Simulation summary

With optB88-vdW//rev-vdW-DF2, we obtain for SiHOC(CH3)(CHC(CH3)(O))* → acac* + SiH* on Ru(10-15) (acac: acetylacetonate) (remark: the same calculation in rev-vdW-DF2 missed its lab check; a bond is so stretched that an adsorbate may be little more than its pieces; the saddle has no imaginary mode on a rigid slab; a lower path, on which other bonds change too, may exist; the barrier may be far too high, as the path may not begin at the reactant's lowest pose; the saddle is mainly another motion than the bond's breaking) an activation energy (E_a) relative to the adsorbed reactant state of 1.13 eV.